- CHCHC(a) → C₂H₂(a) + C(a) on the rhodium (100) surface: optB88-vdW//rev-vdW-DF2 (remark: not checked against measurements) ΔE_rxn (species adsorbed separately) -1.09 eV